crystal; system; functional; average distance from each atom to its closest neighbor [Å]; thickness d from the bottommost to the topmost atom [Å]; a [Å]; mean Sc-site bond distance (CN = 6) [Å]
ScBiSeTe₂; 2D slab; DFT-PBE; 2.939; 6.986; 4.191; 2.890